First-principles data

| Formula | Case | Method | Remark | Lattice thermal conductivity (LTC) with 1 × 10^17 defects/cm^3 at T = 300 K [W m⁻¹ K⁻¹] | κ_lat(300 K) at a defect concentration of 1×10¹⁸ cm⁻³ [W m⁻¹ K⁻¹] | Lattice heat conductivity for 1 × 10¹⁹ defects per cubic centimeter at 300 K [W m⁻¹ K⁻¹] | κ_L at 300 K with 1 × 10²⁰ defects/cm³ [W m⁻¹ K⁻¹] | Lattice thermal conductivity (LTC) with 1 × 10^21 defects/cm^3 at T = 300 K [W m⁻¹ K⁻¹] |
|---|---|---|---|---|---|---|---|---|
| zinc-blende silicon carbide | B on the C site, charge -1, no free-carrier scattering | r²SCAN + T-matrix and Boltzmann transport | this method missed its lab check on dopants that give free carriers; the defect's scattering is probably a little low; the change in the bonds probably reaches beyond the atoms calculated | 505 | 504 | 499 | 457 | 314 |